DFT (r2SCAN) run on N occupying the oxygen site in underdense a-InGaZnO4 (ρ = 5.53 g cm⁻³), charge state 0, N–Zn bond length 1.95 Å, N–In bond lengths 2.08 and 2.15 Å (remark: a learned potential made the glass) finished: net charge on that N (Bader partitioning) = -1.08 e